Computed values

| formula | case | theory | remark | result |
|---|---|---|---|---|
| the aqueous cleavage of the Si-O bond of Si(OH)-O at a bridgehead of the cage Si(OSiH2O)3SiH (a cluster model of SiO2) by F⁻ | 3 further explicit waters, etchant at 1 mol/L, associative path | ωB97M-V/C-PCM//B3LYP-D4 | this method missed its lab check; the change with temperature is unreliable | common logarithm of the transition-state theory (TST) rate per bond per second in 1 molar etchant at 80 °C 3.8 |
| aqueous cleavage of the In-O bond of In(OH)2(H2O)-OGa(OH)2(H2O) (a cluster model of an oxide of In, Ga, Zn or Sn, such as IGZO or ITO) by HF | plus 3 explicit H2O, etchant conc. 1 M, route beginning with attachment of the incoming group to the metal | ωB97M-V/C-PCM//B3LYP-D4 | this method missed its lab check; the change with temperature is unreliable; the metal has fewer neighbors than in many solids, so may react far more easily than its film; the metal may hold too few waters; ωB97M-V's barriers on metals are below measured ones; forms with a further bridge, which can be much lower, were left out | common logarithm of the transition-state theory (TST) rate per bond per second in 1 molar etchant at 80 °C 4.9 |
| aqueous-phase silicon–nitrogen bond hydrolysis assisted by NH3 in silicon nitride modeled as the Si(NH2)2(OH)-NHSiH3 cluster | 3 additional explicit water molecules, 1 M etchant, associative mechanism | LC-ωPBE-D3(BJ)/SMD//B3LYP-D4 | this method missed its lab check; the change with temperature is unreliable; ωB97M-V's Si-N barriers are far below those from measured etch rates | common logarithm of the transition-state theory (TST) rate per bond per second in 1 molar etchant at 80 °C 3.2 |
| the aqueous cleavage of the Si-N bond of Si(NH2)3-NHSiF3 (a cluster model of silicon nitride) by HF2⁻ | 3 further explicit waters, etchant at 1 mol/L, associative path | r2SCAN-D4/SMD//B3LYP-D4 | this method missed its lab check; the change with temperature is unreliable; probably overstates the barrier, as another protonated group would leave first; ωB97M-V's Si-N barriers are far below those from measured etch rates | common logarithm of the transition-state theory (TST) rate per bond per second in 1 molar etchant at 80 °C 1.9 |
| aqueous etch step in which H2O, aided by the F⁻ ion, breaks the Si-O bond of the SiO2 model cluster Si(OSiH3)F2-OSiH3 | 3 additional explicit water molecules, 1 M etchant, associative mechanism | r2SCAN-D4/SMD//B3LYP-D4 | this method missed its lab check; the change with temperature is unreliable | common logarithm of the transition-state theory (TST) rate per bond per second in 1 molar etchant at 80 °C 5.4 |
| Si-O bond breaking by F⁻(aq) in SiO2 modeled as a Si(OH)F2-OSiH3 cluster | 6 additional explicit water molecules, 1 M etchant, associative mechanism | LC-ωPBE-D3(BJ)/SMD//B3LYP-D4 | this method missed its lab check; the change with temperature is unreliable | common logarithm of the transition-state theory (TST) rate per bond per second in 1 molar etchant at 80 °C 5.9 |
| aqueous cleavage of the Si-Si bond of SiF-Si at a corner of a ten-atom cage cut from silicon and capped with H, as on a (111) face (a cluster model of silicon) by HF | 3 additional explicit water molecules, 1 M etchant, associative mechanism | r2SCAN-D4/SMD//B3LYP-D4 | this method missed its lab check; the change with temperature is unreliable; a lower path may exist | common logarithm of the transition-state theory (TST) rate per bond per second in 1 molar etchant at 80 °C -4.0 |
| hydrolytic scission of the Si–N linkage of Si(NH2)3-NH2, a molecular model of silicon nitride, facilitated by 1,2-diaminoethane in aqueous medium | 3 additional explicit water molecules, 1 M etchant, associative mechanism | r2SCAN-D4/SMD//B3LYP-D4 | this method missed its lab check; the change with temperature is unreliable; ωB97M-V's Si-N barriers are far below those from measured etch rates | common logarithm of the transition-state theory (TST) rate per bond per second in 1 molar etchant at 80 °C 4.4 |
| the aqueous cleavage of the Ge-S bond of Ge(OH)3-SGeH3 (a cluster model of sulfur-passivated germanium) by OH⁻ | 3 further explicit waters, etchant at 1 mol/L, associative path | r2SCAN-D4/SMD//B3LYP-D4 | this method missed its lab check; the change with temperature is unreliable | common logarithm of the transition-state theory (TST) rate per bond per second in 1 molar etchant at 80 °C 6.2 |
| wet-etch step in which aqueous F⁻ with NH4⁺ cleaves the Si-Si bond of Si(OH)3-SiH3 (cluster model of Si) | 3 additional explicit water molecules, 1 M preassociated etchant, associative pathway | LC-ωPBE-D3(BJ)/SMD//B3LYP-D4 | this method missed its lab check; the change with temperature is unreliable | log10 of the reaction rate per bond in 1/s from the Eyring equation at 80 °C with the preassociated etchant complex at 1 M 0.3 |
| aqueous cleavage of the Hf-O bond of HfF3-OSi(OH)3 (a cluster model of a silicate of Hf) by acid hydrolysis with H3O⁺ | 3 more waters included explicitly, 1 mol dm⁻³ etchant, proceeds by hydrolysis | LC-ωPBE-D3(BJ)/SMD//B3LYP-D4 | this method missed its lab check; the change with temperature is unreliable; the metal has fewer neighbors than in many solids, so may react far more easily than its film; the metal may hold too few waters; ωB97M-V's barriers on metals are below measured ones; forms with a further bridge, which can be much lower, were left out | common logarithm of the transition-state theory (TST) rate per bond per second in 1 molar etchant at 80 °C 8.1; common logarithm of the transition-state theory (TST) rate per bond per second in 1 molar etchant at 160 °C 8.9 |
| Si–O bond cleavage by aqueous HF2⁻ at Si(OH)2-O in the Si(OH)2O(SiH2O) ring (a cluster model of strained SiO2) | 3 additional explicit water molecules, 1 M etchant, associative mechanism | ωB97M-V/C-PCM//B3LYP-D4 | this method missed its lab check; the change with temperature is unreliable | common logarithm of the transition-state theory (TST) rate per bond per second in 1 molar etchant at 80 °C 8.1 |